Simulation summary

| crystal | system | functional | remark | result |
|---|---|---|---|---|
| BH2 adsorbed on Rh(111) already carrying 6.0 Cl adatoms per square nanometre | 1.01 nm² surface supercell | rev-vdW-DF2 | this method missed its lab check on clean surfaces | formation energy (against BH3(g) and H2(g)) -2.01 eV; change in adsorption energy from the clean surface (positive if weaker) 0.28 eV |
| Mo((CH3)3CN) adsorbed on Mo/Si-terminated tetragonal MoSi2(110) | - | RPBE//rev-vdW-DF2 | the same calculation in rev-vdW-DF2 missed its lab check | formation energy (against Mo(s), CH4(g), NH3(g) and H2(g)) 4.89 eV |
| Sc(CH3C(CH2)CH3)Br2 adsorbed on Al/Sc-terminated Al3Sc(111) | - | r²SCAN+rVV10//rev-vdW-DF2 | the same calculation in rev-vdW-DF2 missed its lab check | formation energy (against Sc(s), HBr(g), CH4(g) and H2(g)) -2.83 eV |
| TiBr2 adsorbed on the Si-terminated TiSi(210) surface (b < c < a) | - | r²SCAN+rVV10//rev-vdW-DF2 | the same calculation in rev-vdW-DF2 missed its lab check | formation energy (against Ti(s), HBr(g) and H2(g)) -4.30 eV |
| an O vacancy near the interface of amorphous HfO2 on amorphous InGa3Zn2O8 | 0.9 Å into the amorphous HfO2 from interface 2, at a site bonded to 2 Hf + 1 Zn, Fermi level at the VBM of amorphous InGa3Zn2O8, against O2 molecules | HSE06 | one site in one model; not converged with the cell's size; a lower structure may be missing; not checked against measurements | formation energy (charge +2) -1.98 eV |
| O2 as a molecular interstitial in an amorphous oxide with cation composition In:Ga = 1:5 | site next to a void, relaxing at q = 0 to triplet O2 with no O–metal bonds, Fermi level at the CBM, referenced to gas-phase O2 | HSE06 | a learned potential made the glass; not checked against measurements, and a related check on crystals missed; without dispersion; one site in one model | formation energy (charge 0) 1.22 eV |
| PF2 on the Si-terminated (110) surface of Mo5Si3 | - | rev-vdW-DF2 | this method missed its lab check | formation energy (against HF(g), PH3(g) and H2(g)) -2.52 eV |
| adsorbed SiClN(CH3)2 on Ni/Si-terminated NiSi(111) | - | optB88-vdW//rev-vdW-DF2 | the same calculation in rev-vdW-DF2 missed its lab check; the surface itself rearranges | formation energy (against CH4(g), NH3(g), SiH4(g), HCl(g) and H2(g)) -0.91 eV |
| SiHCl* on Ni(111) | - | RPBE//rev-vdW-DF2 | the same calculation in rev-vdW-DF2 missed its lab check; some starts fell apart, so it may be short-lived | formation energy (against SiH4(g), HCl(g) and H2(g)) -1.29 eV |
| adsorbed SiI on Co/Si-terminated CoSi(100) | - | RPBE//rev-vdW-DF2 | the same calculation in rev-vdW-DF2 missed its lab check; some starts fell apart, so it may be short-lived | formation energy (against SiH4(g), HI(g) and H2(g)) -1.31 eV |
| Ru(cyclo[CCHCHCHCH])(CH3)(CO)2 surface species on (0001)-oriented ruthenium | - | rev-vdW-DF2 | this method missed its lab check | formation energy (against Ru(s), CH4(g), H2O(g) and H2(g)) 6.85 eV |
| CH3NC on Si-terminated RhSi(011) (MnP prototype, axes b < a < c) | - | rev-vdW-DF2 | this method missed its lab check | formation energy (against CH4(g), NH3(g) and H2(g)) 2.79 eV |